Simulation summary

bare GaN(10-10), ordered monolayer of the amine C12H27N (R-NH2 → RNH2*, R = dodecyl), 3.04 molecules per nm², 1 per cell by optB88-vdW on rev-vdW-DF2 geometries (remark: not checked against measurements; protons moved, so the layer isn't quite the equation's product) -> energy change per molecule on reaction of the gas with the uncoated surface (negative if energy is released) -3.47 eV
bare Rh(111), ordered monolayer of the thiol C2H6S (R-SH → RS* + ½ H2, R = ethyl), 4.02 molecules per nm², 1 per cell by r²SCAN+rVV10 on rev-vdW-DF2 geometries (remark: not checked against measurements) -> energy change per molecule on reaction of the gas with the uncoated surface (negative if energy is released) -2.23 eV, WF of the uncoated surface 5.24 eV
clean Pt(111), ordered monolayer of the sulfonic acid C10H5F17O3S (R-SO3H → RSO3* + ½ H2, R = 1H,1H,2H,2H-perfluorodecyl), 2.5 molecules per nm², 1 per cell by r²SCAN+rVV10 on rev-vdW-DF2 geometries (remark: not checked against measurements) -> energy change per molecule on reaction of the gas with the uncoated surface (negative if energy is released) -1.38 eV, WF of the uncoated surface 5.84 eV
clean rutile TiO$_{2}$ (110) surface, ordered monolayer of the alcohol C4H10O (R-OH → RO* + H*, R = butyl, H* on a surface anion), 5.23 molecules per nm², 2 per cell by rev-vdW-DF2 (remark: not checked against measurements; sensitive to the slab's thickness; not every molecule is bonded to the surface; protons moved, so the layer isn't quite the equation's product) -> energy change per molecule on reaction of the gas with the uncoated surface (negative if energy is released) -1.17 eV, reaction energy per unit area relative to the uncoated surface and gas-phase molecules (negative = favorable) -6.1 eV/nm²
bare (100) surface of TiC, ordered monolayer of the thiol C12H26S (R-SH → RS* + ½ H2, R = dodecyl), 3.57 molecules per nm², 1 per cell by optB88-vdW on rev-vdW-DF2 geometries (remark: not checked against measurements) -> energy change per molecule on reaction of the gas with the uncoated surface (negative if energy is released) -2.22 eV
clean rutile SnO$_{2}$ (110) surface, ordered monolayer of the amine C12H27N (R-NH2 → RNH2*, R = dodecyl), 2.33 molecules per nm², 1 per cell by r²SCAN+rVV10 on rev-vdW-DF2 geometries (remark: not checked against measurements; sensitive to the slab's thickness) -> energy change per molecule on reaction of the gas with the uncoated surface (negative if energy is released) -3.12 eV
clean Ni(111), ordered monolayer of the thiol C11H22S (R-SH → RS* + ½ H2, R = undec-10-enyl), 3.85 molecules per nm², 1 per cell by r²SCAN+rVV10 on rev-vdW-DF2 geometries (remark: not checked against measurements) -> energy change per molecule on reaction of the gas with the uncoated surface (negative if energy is released) -2.67 eV, WF of the uncoated surface 5.00 eV
bare NiAl(110), ordered monolayer of the carboxylic acid C13H26O2 (R-COOH → RCOO* + ½ H2, R = dodecyl), 3.46 molecules per nm², 2 per cell by BEEF-vdW on rev-vdW-DF2 geometries (remark: not checked against measurements) -> energy change per molecule on reaction of the gas with the uncoated surface (negative if energy is released) -2.18 eV, WF of the uncoated surface 4.89 eV
bare MgO(100), ordered monolayer of the sulfonic acid C6H6O3S (R-SO3H → RSO3* + H*, R = phenyl, H* on a surface anion), 3.25 molecules per nm², 2 per cell by rev-vdW-DF2 (remark: not checked against measurements) -> energy change per molecule on reaction of the gas with the uncoated surface (negative if energy is released) -2.27 eV, reaction energy per unit area relative to the uncoated surface and gas-phase molecules (negative = favorable) -7.4 eV/nm²
clean Au(111), ordered monolayer of the phosphonic acid C11H25O4P (R-PO(OH)2 → RPO3H* + ½ H2, R = 11-hydroxyundecyl), 4.58 molecules per nm², 1 per cell by rev-vdW-DF2 (remark: not checked against measurements; without the herringbone reconstruction) -> energy change per molecule on reaction of the gas with the uncoated surface (negative if energy is released) -1.39 eV, reaction energy per unit area relative to the uncoated surface and gas-phase molecules (negative = favorable) -6.4 eV/nm², WF of the uncoated surface 5.44 eV
bare monoclinic ZrO2(001), ordered monolayer of the alcohol C12H26O (R-OH → RO* + H*, R = dodecyl, H* on a surface anion), 3.73 molecules per nm², 1 per cell by BEEF-vdW on rev-vdW-DF2 geometries (remark: not checked against measurements; the surface may rebuild to a lower form) -> energy change per molecule on reaction of the gas with the uncoated surface (negative if energy is released) -2.12 eV
bare CoSi2(111), ending in a Si-Co-Si trilayer, ordered monolayer of the phosphonic acid C6H7O3P (R-PO(OH)2 → RPO3H* + ½ H2, R = phenyl), 4.1 molecules per nm², 2 per cell by optB88-vdW on rev-vdW-DF2 geometries (remark: not checked against measurements; a proton has passed between the heads, so the equation gives their average form; includes a rearrangement of the surface) -> energy change per molecule on reaction of the gas with the uncoated surface (negative if energy is released) -2.44 eV